DFT results

When a C atom (in C9H23Al2O2; bonded to 3 H and C; one of 4 alike) of the adsorbed product of the step O-SiMe3* + [AlMe2(OiPr)]2 → O-Al2Me3(OiPr)2* + SiMe4 (earlier: SiMe3(NMe2) binds at O-H and loses NMe2 as HNMe2) on α-cristobalite SiO2(101) slab with single (Q3) silanols at a coverage of 4.9 nm⁻² (coverage 0.61 per nm²) is calculated with r²SCAN+rVV10 (remark: the product may have lower forms), the C–H bond length is 1.09 Å, the bond distance R(C–C) is 1.51 Å and the vertical position with respect to the top non-H surface atom prior to adsorption is 1.9 Å.